DD-PBE0 on HSE06 geometries gives Al on Si's site next to F on C's site in 4H-SiC (P63mc) (4H polytype, charge +1, spin 1/2, on the hexagonal site of Si and the quasi-cubic site of C, about Cs symmetry, nucleus: Si with 4 C at 1.84 to 1.90 Å, 3.15 Å from the atom with the most spin) (remark: this charge is never the stable one; the isotropic part lacks core polarization) an isotropic HFCC of ²⁹Si of -93.2 MHz and an A_dip(²⁹Si) (A∥ = A_iso + 2A_dip) of -1.60 MHz. HSE06 gives the complex formed by a vanadium interstitial defect and gold at a substitutional site in c-Si (charge +1, spin 1/2, about C2v symmetry, nucleus: Si with 3 Si at 2.35 to 2.39 Å, 1 V at 2.43 Å and 1 Au at 2.46 Å, 2.43 Å from the atom with the most spin, mean of 2 alike) (remark: the ground state is unsure; may be spin-contaminated; the isotropic part lacks core polarization) an isotropic HFCC of ²⁹Si of 92.9 MHz and an A_dip(²⁹Si) (A∥ = A_iso + 2A_dip) of 18.2 MHz. HSE06 gives the Si_N-Mg_Si associate in beta-N₄Si₃ (charge 0, spin 1/2, on the N site with 3 Si at a mean 1.73 Å, about Cs symmetry, nucleus: Si with 3 N at 1.75 to 1.76 Å, with the most spin) (remark: the isotropic part lacks core polarization) an isotropic HFCC of ²⁹Si of -635 MHz and an A_dip(²⁹Si) (A∥ = A_iso + 2A_dip) of -33.7 MHz. DD-PBE0 on HSE06 geometries gives the Sn_Si-Ga_Si associate in low quartz (O₂Si) (charge 0, spin 1/2, about C1 symmetry, nucleus: Si with 4 O at 1.60 to 1.62 Å, 3.79 Å from the atom with the most spin) (remark: the isotropic part lacks core polarization) an isotropic HFCC of ²⁹Si of 1.28 MHz and an A_dip(²⁹Si) (A∥ = A_iso + 2A_dip) of -0.30 MHz. DD-PBE0 on HSE06 geometries gives the Ti_Hf-Si_Hf associate in polar orthorhombic HfO₂ (No. 29) (charge +1, spin 1/2, about C1 symmetry, nucleus: Si with 6 O at 1.77 to 1.86 Å, part of the defect, 1.83 Å from the atom with the most spin) (remark: a lower, rearranged state exists; the electron may be partly the host's own; the isotropic part lacks core polarization) an isotropic HFCC of ²⁹Si of 26.6 MHz and an A_dip(²⁹Si) (A∥ = A_iso + 2A_dip) of -0.37 MHz. HSE06 predicts that Nb_Si in zincblende Si₀.₅Ge₀.₅ (an ordered alloy, charge -1, spin 1, about Td symmetry, nucleus: Si with 4 Ge at 2.39 to 2.40 Å, 7.87 Å from the atom with the most spin, mean of 12 alike) (remark: the isotropic part lacks core polarization) has an isotropic HFCC of ²⁹Si of -0.59 MHz and an A_dip(²⁹Si) (A∥ = A_iso + 2A_dip) of 0.06 MHz. r2SCAN on HSE06 geometries gives N on O's site next to N on O's site in Si2N2O (Cmc21) (charge +1, spin 1/2, about Cs symmetry, nucleus: Si with 1 O at 1.62 Å and 3 N at 1.72 to 1.75 Å, 5.59 Å from the atom with the most spin, mean of 2 alike) (remark: the isotropic part lacks core polarization) an isotropic HFCC of ²⁹Si of -1.94 MHz and an A_dip(²⁹Si) (A∥ = A_iso + 2A_dip) of -0.22 MHz. DD-PBE0 on HSE06 geometries predicts that the Sr_Hf-Si_Hf associate in ordered Hf₀.₅Zr₀.₅O₂ (No. 7) (polar orthorhombic phase, Hf and Zr in alternate (001) planes, charge -1, spin 1/2, about C1 symmetry, nucleus: Si with 4 O at 1.66 to 1.68 Å, part of the defect, 3.02 Å from the atom with the most spin) (remark: this charge is never the stable one; the isotropic part lacks core polarization) has an isotropic HFCC of ²⁹Si of 14.2 MHz and an A_dip(²⁹Si) (A∥ = A_iso + 2A_dip) of -0.59 MHz. HSE06 gives a vacancy of O next to a vacancy of O in ZrSiO4 (I41/amd) (charge -3, spin 1/2, about C1 symmetry, nucleus: Si with 3 O at 1.70 to 1.73 Å, 2.75 Å from the atom with the most spin) (remark: the isotropic part lacks core polarization) an isotropic HFCC of ²⁹Si of 61.0 MHz and an A_dip(²⁹Si) (A∥ = A_iso + 2A_dip) of -6.49 MHz. DD-PBE0 on HSE06 geometries predicts that the V_N-Si_Al associate in wurtzite AlN (charge -1, spin 1/2, about Cs symmetry, nucleus: Si with 3 N at 1.83 to 1.87 Å, part of the defect, 2.78 Å from the atom with the most spin) (remark: the isotropic part lacks core polarization) has an isotropic HFCC of ²⁹Si of 20.7 MHz and an A_dip(²⁹Si) (A∥ = A_iso + 2A_dip) of -3.19 MHz.